Simulation summary

compound & system & functional & isotropic ¹⁷O HFCC [MHz] & ¹⁷O anisotropic HFCC A_aniso (A∥ = A_iso + 2A_aniso) [MHz] & quadrupolar coupling constant χ of oxygen-17 [MHz] & net spin within the atom's Voronoi cell [electrons] \\
\hline
baddeleyite-type HfO₂ & pair made of interstitial lithium and lutetium at the hafnium position, charge +1, spin 1/2, about C1 symmetry, nucleus: O with 3 Hf at 2.05 to 2.15 Å, 2.7 Å from the atom with the most spin & PBEsol on HSE06 geometries & -4.34 & -9.93 & 0.77 & 0.063 \\